r2SCAN meta-GGA run on amorphous InGaZnO4 of low density (5.53 g/cm³), O atom (bonded to 1 In, 1 Ga and 2 Zn at 1.93 to 2.24 Å), defect-free, quenched sample 3 (remark: such values missed their lab check; a learned potential made the glass) finished: quadrupole coupling C_Q of ¹⁷O = -2.73 MHz, field-gradient asymmetry η = 0.84